Computed values

We ran r2SCAN on Cd₃Na₂Cl₈ in R3̄m and found that its crystal density is 3.28 g/cm³, its energy above the convex hull of competing phases is 2 meV per atom and its E_coh per atom is 2.81 eV atom⁻¹. When NiNbB₃ in Cmcm is calculated with r2SCAN, the mass of Cu taken up in step 1 relative to initial sample mass is 103.6 %. When I4/mmm Rb₂CaH₄ (001)/I4̄2d CuGaS₂ (110) is calculated with r²SCAN+rVV10 with HSE06 band edges, the valence-band offset (film minus the substrate) is -0.147 eV and the conduction-band offset (film minus the substrate) is 2.10 eV. When Pmmn Cu₃Sn (001) deposited on Pm3̄m CsPbCl₃ (100) is calculated with r²SCAN+rVV10 (remark: this method failed a lab check: work of separation), the W_sep is 0.502 J m⁻².